Simulation summary

Calculations on Ga₂Ni₃Y in P6/mmm with DFT (PBE) yield a density of 7.40 g/cm³, an energy above competing phases of 13 meV/atom, a cohesive energy of 4.50 eV/atom and a states at Fermi level of 0.53 per eV per atom.

With r2SCAN meta-GGA, we obtain for RuNiBiBaO₆ in R3 a volume of 12.9 Å³ per atom.

Calculations on Mg₅B₂O₆I₄ in P2 with DFT (PBE) yield a density of 2.82 g/cm³, an energy above competing phases of 26 meV/atom and a cohesive energy of 4.65 eV/atom.

Calculations on Be₃Cu₂Te₄ in P4̄3m with HSE06 hybrid DFT yield a computed least direct gap of 1.52 eV.

Calculations on Mg3Fe2O4(OH)4 in P-3m1 with r2SCAN+rVV10 yield a net magnetic moment of 0.00 μB per atom.

With r2SCAN meta-GGA, we obtain for Li8Fe3N6 in Ibam a volume of 9.5 Å³ per atom.

Calculations on BiSrCs in Pnma with HSE06 with spin-orbit coupling yield an excess of the least direct gap over the band gap by HSE06 with spin-orbit coupling of 0.01 eV and a narrowing of HSE06's band gap by spin-orbit coupling of 0.34 eV.

Calculations on KTi4O8 in I4/m with r2SCAN meta-GGA (remark: the magnetic order is undecided) yield a net magnetic moment of 0.08 μB per atom.